{"formula": "hydroxylated monoclinic HfO2(-111), with 2.3 terminal OH and 2.3 bridging OH per nm², after adsorbing 6.1 HF per nm²", "case": "1.31 nm² cell", "xc": "r2SCAN+rVV10", "remark": "a rebuilt layer, which a real surface needn't reach", "mean net atomic charge (Bader) of added F with 1 Hf neighbours [e]": -0.78, "mean length of the F-Hf bonds formed by added F with Hf coordination number 1 [Å]": 2.041}
{"formula": "hydroxylated anatase TiO2 (001) slab, 4.7 terminal OH per nm², 0.8 OH per nm² replaced by Br", "case": "lateral cell area of 1.28 nm²", "xc": "r2SCAN+rVV10", "remark": "a rebuilt layer, which a real surface needn't reach", "mean net atomic charge (Bader) of added Br with 1 Ti neighbours [e]": -0.58, "mean length of the Br-Ti bonds formed by added Br with Ti coordination number 1 [Å]": 2.480}